Calculated properties

Formula, Symmetry, Case, Method, Remark, Result
a-InGaZnO4 model prepared by cooling at 3 K/ps, -, "Zn atom (neighbours O at 1.91, 2.06 and 2.18 Å; H at 1.66 Å; nearest metal Zn at 2.74 Å; 1.61 Å from the defect) at an O vacancy holding one H (charge +1; as H on metal; the missing O was bonded to 2 Ga and 2 Zn; nearest metals Zn at 1.6 Å, Zn at 2.2 Å, Ga at 2.3 Å, Ga at 2.6 Å and Ga at 3.5 Å)", DFT-r2SCAN, such values missed their lab check; a learned potential made the glass, quadrupole coupling C_Q of ⁶⁷Zn -28.9 MHz; field-gradient asymmetry η 0.68
Si3Ge (space group P-4m2) in which Sb replaces 3.12% of the Ge atoms (3.8×10²⁰ cm⁻³), -, "ordered alloy, neutral dopants in a periodic supercell, undoped r2SCAN lattice parameters, without SOC", DFT-r2SCAN, not checked against measurements, number of free electrons per dopant 1
YNi4B, #191, -, r2SCAN with spin–orbit coupling + Boltzmann transport, the same calculation in r2SCAN missed its lab check, phonon-limited resistivity at 373 K (along a) 37.7 μΩ cm; phonon-limited resistivity at 373 K (along c) 13.0 μΩ cm; phonon-limited resistivity at 373 K (averaged over directions) 23.1 μΩ cm
a-Al2O3 (7.2 OH/nm²), -, "reaction [C2H3O2]* + Mo(C6H6)2 → [C2H3O2]Mo(C6H6)* + C6H6 at a full inhibitor layer of acetic acid (bound by AcOH + OH* → C2H3O2* + H2O; 5.4 per nm²), less one molecule per cell,, A = 1.11 nm² per cell", rev-vdW-DF2//r2SCAN+rVV10, not checked against measurements; a structure isn't fully relaxed; one patch of a glass that a learned potential made; the reference layer relaxed to a lower form; the slab has a lower form, reaction energy (from the separated reactants to the separated products) 1.08 eV
the aqueous cleavage of the V-O bond of VO(OH)2-OVO(OH)2 (a cluster model of V2O5) by HF with H3O⁺, -, "3 further explicit waters, etchant at 1 mol/L, its parts already together, a path on which the metal first binds the new group", r2SCAN-D4/SMD//B3LYP-D4, "this method missed its lab check; includes the metal's uptake of water; the metal may hold too few waters; forms with a further bridge, which can be much lower, were left out", Gibbs energy of the product complex relative to the separated reactants (25 °C) 20.4 kJ/mol
single interstitial Y atom in a-Si4O5N2, -, "lowest-energy site per supercell, averaged over supercells", HSE06 on r2SCAN geometries, not checked against measurements; a learned potential made the glass, transition level above valence band (+3/+1) 1.53 eV
HfO2 (amorphous), -, "reaction Hf-O + H2 → Hf-H + H-O of one molecule with one Hf-O bond, at one 2 Å bond picked as typical, with the attacked Hf bonded to 5 O, and the leaving O to 4 Hf at angles of 102°, 108° and 123° to the bond, with the molecule beside it, before it reacts", r2SCAN+rVV10, a learned potential made the glass; other bonds change too, distance from the attacked Hf to the leaving O 1.99 Å; distance from the attacked Hf to the molecule's attacking H 2.77 Å; distance from the molecule's attacking H to the transferred H 0.76 Å; distance from the leaving O to the transferred H 2.32 Å
D024 TiPt3, P63/mmc, r2SCAN structure, DFT-PBEsol, -, mean Fermi velocity 3.04 ×10⁵ m/s
the reaction Co(Cp)* → Co(cyclo[CCHCHCHCH])* + H* on Al/Co-terminated CoAl(110), -, -, harmonic transition-state theory on optB88-vdW//rev-vdW-DF2, the same calculation in rev-vdW-DF2 missed its lab check on barriers, "log10 of the forward rate constant in s⁻¹ (200 °C) 1.0; log10 of the forward rate constant in s⁻¹ (300 °C) 2.9; log10 of the forward rate constant in s⁻¹ (400 °C) 4.3; log10 of the backward rate constant in s⁻¹ (300 °C, per site at unit coverages) 6.6"
LuSi, #63, carbon-on-silicon substitution, r2SCAN + defect scattering theory, not checked against measurements; another form has nearly the same energy, residual resistivity in the dilute limit (averaged over directions) 21.1 μΩ cm per at.%; residual resistivity in the dilute limit (along a) 33.6 μΩ cm per at.%; residual resistivity in the dilute limit (along b) 23.2 μΩ cm per at.%; residual resistivity in the dilute limit (along c) 6.54 μΩ cm per at.%
gas-phase ion-pair formation e⁻ + Sn(OH)(dmamp) → Sn(dmamp)⁺ + OH⁻ + e⁻, -, dmamp: 1-dimethylamino-2-methyl-2-propoxo, B2GP-PLYP-D3(BJ)//ωB97X-D3(BJ), not checked against measurements, thermochemical threshold energy at 0 K 7.68 eV
amorphous oxide with a metal composition of In:Ga:Zn = 2:2:1, -, "O atom (bonded to 2 In, 1 Ga and 1 Zn; 2.99 Å from the defect) at interstitial H (charge +1; as a hydroxyl; nearest metals Ga at 2.3 Å, Ga at 2.3 Å, Zn at 2.4 Å, Zn at 2.5 Å and In at 2.6 Å)", LAK on r2SCAN geometries, such values missed their lab check; a learned potential made the glass; includes a lasting rearrangement of the glass, quadrupole coupling C_Q of ¹⁷O -1.85 MHz
an N dangling bond (backed by three Ga) near the interface of SiO2 on GaN(1-100), -, "0.8 Å into the GaN from interface 1, total charge 0, reaction: N• + H2 → N-H + H", DFT-r2SCAN, one path at one site in one model; not checked against measurements, forward barrier 0.07 eV
α-cristobalite SiO2(101) with 4.9 single silanols per nm², -, "surface O atom (bonded to Si, and to Hf of the adsorbate; 0.3 Å below the adsorbate-free surface's top heavy atom) beside the adsorbed product of the step O-Hf(C5H5)(NMe2)2* + H2O2 → O-Hf(C5H5)(NMe2)(OOH)* + HNMe2 (earlier: HfCp(NMe2)3 binds at O-H and loses NMe2 as HNMe2), coverage 0.61 per nm²", HSE06 ΔSCF on r2SCAN+rVV10 geometries, "its lab check passed, but had no case like this; the product may have lower forms", "core-level O 1s binding energy (from the vacuum level of the adsorbate-free surface, calibrated to one measured line) 536.41 eV; core-level O 1s binding-energy shift (relative to the substrate's own line) -1.54 eV"
Mo(NH3)F4* decomposition to Mo(NH2)F4* + H* over Mo/N-terminated β-Mo2N(001), -, -, optB88-vdW//rev-vdW-DF2, this method puts whole depositions too far uphill, reaction energy (each species adsorbed separately) -0.38 eV
Ge(100)-(2×1) surface made up of H–Ge–Ge–OH dimers with all OH groups on one side of the row, -, "band of the Ge-O stretch of O bonded to Ge and Si (mixed with the Si-O stretch of O bonded to Ge and Si; one mode per cell) at the reacting site after the step O-H* + SiMe3(NMe2) → O-SiMe3* + HNMe2, in-plane cell area of 1.3 nm²", r2SCAN+rVV10, the product may have lower forms, mean length of the stretching bonds 1.798 Å; Cartesian force constant between the bond's two atoms (along the bond) 17.8 eV/Å²; share of the named motion in the band 48 %
alpha-BeO, -, "pair made of a boron-on-beryllium substitution and hydrogen in an interstitial position, charge -2, C1 symmetry, local vibrational mode: the 2nd highest of 3, a bend or wag of H across its bond to B", HSE06 at r2SCAN's lattice, -, harmonic wavenumber 1309 cm-1
amorphous oxide with a metal composition of In:Ga:Zn = 1:4:1, -, "Ga atom (bonded to 4 O; 3.71 Å from the defect) at an O vacancy holding two H (charge 0; as two H on metals; the missing O was bonded to 1 In and 2 Ga; nearest metals Ga at 2.1 Å, Ga at 2.4 Å, In at 2.5 Å, Ga at 2.9 Å and Ga at 3.3 Å)", LAK on r2SCAN geometries, such values missed their lab check; a learned potential made the glass, quadrupole coupling C_Q of ⁷¹Ga 9.2 MHz
inward transport of hydrogen atoms at the (0001)-oriented ruthenium surface, -, "without tunnelling corrections, from the most favourable site in the first 2.15 Å below the surface to the most favourable one 2.15–4.3 Å deep, 1.7 H atoms/nm²", RPBE + harmonic transition-state theory on rescaled rev-vdW-DF2 geometries and vibrations, -, log10 of the rate constant in s⁻¹ (200 °C) 6.2; log10 of the rate constant in s⁻¹ (300 °C) 7.4; log10 of the rate constant in s⁻¹ (400 °C) 8.2
zincblende SiGe, #216, "rhodium-on-silicon substitution, an ordered alloy, charge +1, atom: Ge with 1 Rh at 2.39 Å and 3 Si at 2.42 Å, 2.4 Å from the defect", r2SCAN ΔSCF, such values missed their lab check; one k-point can split like atoms by about 0.3 eV, initial-state part of the Ge 2p shift (relative to the perfect crystal) 0.29 eV
elementary step HCN* → CN* + H* on Si-terminated MoSi2(10-11) (hexagonal phase), -, -, optB88-vdW//rev-vdW-DF2, not checked against measurements; the surface itself rearranges, reaction energy (each species adsorbed separately) 0.29 eV
the gas-phase reaction SiH3Me → SiH2 + CH4, -, -, PBE0-D3(BJ), the same calculation in ωB97M-V missed its lab check, activation enthalpy at 298 K (one step) 288.0 kJ/mol; activation entropy at 298 K and 1 bar (one step) 17 J/(mol K)
aqueous ligand substitution [Zr(OH)4(H2O)2] + C2H4O2 → [Zr(C2H3O2)(OH)3(H2O)2] + H2O, -, "ligand, in any protonation state: acetate", LC-ωPBE-D3(BJ)/SMD//B3LYP-D4 with no outer waters, "not checked against measurements, and ωB97M-V/SMD's mean absolute error on binding constants is 8.1 log units", log10 of the equilibrium constant at 25 °C 5.2
"(Ca, Ti)-codoped w-AlN with Ca on 16.7% and Ti on 16.7% of cation sites", -, "(0001) layer biaxially strained by 0%, one Al32Ca8Ti8N48 quasirandom cell, no configurational averaging", DFT-r2SCAN, not checked against measurements, static permittivity perpendicular to c (at fixed strain) 10.20; static permittivity along c (at fixed strain) 12.95